Computed values

With hybrid DFT (HSE06), we obtain for an O vacancy plus 2 extra H atoms near the interface between (001)-oriented bixbyite In₂O₃ and an amorphous Al₂O₃ overlayer (4.7 Å inside the bixbyite In₂O₃ layer, measured from interface 1) (remark: one site in one model; shallow levels aren't counted; the passivant doesn't stay bonded at the defect) an energetically favoured defect charge with the Fermi level at the VB edge of bixbyite-type In₂O₃ of 4 e and a q_stable (EF = E_CBM of bixbyite In₂O₃) of 2 e.